First-principles data

Sr₂OTe (space group P4/nmm) was studied in r2SCAN meta-GGA, where its bulk modulus equals 47 GPa.

Within HSE06 with spin-orbit coupling where it matters, averaged at 300 K, over all directions, Zn₂TiON₂ (space group P2₁) (carriers: holes) is found to have a mean hole mass in HSE06 of 1.87 mₑ.

LiSc₄O₅ (space group I4/m) was studied in r2SCAN meta-GGA, where its shear modulus equals 116 GPa and its Young's modulus equals 285 GPa.

Within r2SCAN meta-GGA, a Fe₂Co₃Ge(101̄3) slab (space group P3̄m1) is found to have a surface energy of 2.26 J/m².

Within r2SCAN meta-GGA, Li₃La₇Fe₂O₁₆ (space group Cm) is found to have a largest atomic moment of 2.94 μB, a magnetisation of 0.00 T and a lead of parallel spins over the best other order of -9 meV per magnetic atom.

a Ti₄V₃Mn₅(120) slab (space group Amm2) was studied in r2SCAN meta-GGA, where its surface energy equals 2.33 J/m².

Within r2SCAN+DMFT at 600 K with a fixed double counting, LaCo2AsN (space group Cmcm) (remark: with mostly assumed scattering) is found to have a paramagnet's electronic thermal conductivity at 600 K by DMFT of 13.4 W/(m K).

Ti₃Bi₂ (space group R3̄m) was studied in r2SCAN meta-GGA, where its root-mean-square Fermi velocity equals 2.46 10⁵ m/s, its plasma frequency along a equals 2.14 eV, its plasma frequency along b equals 2.14 eV and its plasma frequency along c equals 1.35 eV.

Ca₃Ag₂Sn₃ (space group Cmcm) was studied in r2SCAN meta-GGA, where its net magnetic moment equals 0.00 μB per atom.

a Rb₂AlF₅(100) slab (space group P4/mmm) was studied in r2SCAN meta-GGA (remark: may be polar), where its surface energy equals 1.25 J/m².

Within r2SCAN meta-GGA, LuScO₂ (space group R3̄m) is found to have a mean absorption of a small sphere in water from 400 to 700 nm of 37.1 μm² per μm³.

Th2S3-type Ti₂O₃ (space group Pnma) was studied in HSE06 hybrid DFT, where its calculated least direct gap equals 1.01 eV, its density equals 5.37 g/cm³ and its energy above competing phases equals 81 meV/atom. Experiment gives Ti2O3 (R-3c) a density of 4.574 g/cm³ (X-ray).

Within HSE06 with spin-orbit coupling where it matters, averaged at 300 K, over all directions, monoclinic ZnWO₄ is found to have a mean hole mass in HSE06 of 2.31 mₑ.

Sr₂SF₂ (space group P3̄m1) was studied in Boltzmann equation in r2SCAN, where its share of the lattice thermal conductivity that is tunnelling between modes at 300 K by the Boltzmann equation in r2SCAN equals 2.74 %, its ratio of the lattice thermal conductivity in r2SCAN at 300 K in the best direction to that in the worst equals 1.13, its lattice thermal conductivity in r2SCAN at 300 K in the worst direction equals 5.48 W/(m K), its mean width of the phonons, as a share of their frequency, in r2SCAN at 300 K equals 2.1 % and its mean lattice thermal conductivity at 300 K by the Boltzmann equation in r2SCAN equals 5.72 W/(m K).

Zr6CuBi2 (space group P-62m) was studied in r2SCAN meta-GGA, where its volume equals 22.4 Å³ per atom.

KAlF₄ (space group P4/mbm) was studied in r2SCAN+rVV10, where its formation energy equals -3.70 eV per atom.